We ran MACE-MPA-0 (machine-learned potential) on SrPbCuO3 (C2/c) (remark: doubtful: the cell and its end members may not have kept one structure) and found that its energy of mixing ΔE_mix (reference states: Sr2CuO3 and Pb2CuO3, both in space group Immm) is -7.747 meV/atom.